First-principles data

* CrB-type YSi [Cmcm]: r2SCAN meta-GGA shear elastic modulus 70 GPa, modulus of elasticity in tension 168 GPa
* Gadox (gadolinium oxysulfide): r2SCAN meta-GGA shear elastic modulus 66 GPa, modulus of elasticity in tension 167 GPa
* Ba₂TiWO₆ [Fm3̄m]: r2SCAN meta-GGA shear elastic modulus 106 GPa, modulus of elasticity in tension 267 GPa
* ZnCr₂O₂Cl₄ [C2/m]: r2SCAN+rVV10 shear elastic modulus 21 GPa, modulus of elasticity in tension 52 GPa
* BaPdH₃ [Pm3̄m]: r2SCAN meta-GGA shear elastic modulus 32 GPa, modulus of elasticity in tension 85 GPa
* Lu₂Ni₂Pb [P4/mbm], non-spin-polarized: r2SCAN meta-GGA shear elastic modulus 36 GPa, modulus of elasticity in tension 95 GPa
* AcNpO₄ [C2/c]: r2SCAN meta-GGA shear elastic modulus 49 GPa, modulus of elasticity in tension 125 GPa
* Mn3Ni2PdAs3 [Amm2]: r2SCAN meta-GGA shear elastic modulus 35 GPa, modulus of elasticity in tension 96 GPa
* Li₂HfN₂ [P3̄m1]: r2SCAN meta-GGA shear elastic modulus 128.6 GPa, modulus of elasticity in tension 298 GPa
* LaZnSbO [P4/nmm]: r2SCAN meta-GGA shear elastic modulus 27 GPa, modulus of elasticity in tension 72 GPa
* Ag₂AuTl₂In₄ [I4/mmm]: r2SCAN meta-GGA shear elastic modulus 15 GPa, modulus of elasticity in tension 40 GPa
* Ba₃W₂O₉ [R3̄c]: r2SCAN meta-GGA shear elastic modulus 26 GPa, modulus of elasticity in tension 69 GPa
* L12 TiNi₃: r2SCAN meta-GGA shear elastic modulus 107 GPa, modulus of elasticity in tension 276 GPa
* YFe₂B₂ [I4/mmm]: r2SCAN meta-GGA shear elastic modulus 87 GPa, modulus of elasticity in tension 217 GPa
* BaB₂O₃F₂ [Pnc2]: r2SCAN meta-GGA shear elastic modulus 69 GPa, modulus of elasticity in tension 169 GPa
* famatinite Cu₃SbS₄: GGA-PBE shear elastic modulus 26 GPa, modulus of elasticity in tension 69 GPa
* CrAl2 [I4/mmm]: r2SCAN meta-GGA shear elastic modulus 90 GPa, modulus of elasticity in tension 218 GPa
* La₃Ta₂N₆ [I4/mmm]: r2SCAN meta-GGA shear elastic modulus 90.1 GPa, modulus of elasticity in tension 230 GPa
* sodium tetrathiostannate (Na₄SnS₄) [P4̄2₁c]: r2SCAN+rVV10 shear elastic modulus 12 GPa, modulus of elasticity in tension 32 GPa
* ZrCo₂Be [R3̄m], non-spin-polarized: GGA-PBE shear elastic modulus 32 GPa, modulus of elasticity in tension 88 GPa
* Ni₂ZnP [Pmn2₁], non-spin-polarized: r2SCAN meta-GGA shear elastic modulus 64 GPa, modulus of elasticity in tension 167 GPa
* Th2Ni2In [P4/mbm]: r2SCAN meta-GGA shear elastic modulus 37 GPa, modulus of elasticity in tension 98 GPa
* Rb2NiO2 [I4/mmm]: r2SCAN+rVV10 shear elastic modulus 13 GPa, modulus of elasticity in tension 35 GPa
* Cs4RaNp3O12 [Amm2]: r2SCAN+rVV10 shear elastic modulus 28 GPa, modulus of elasticity in tension 73 GPa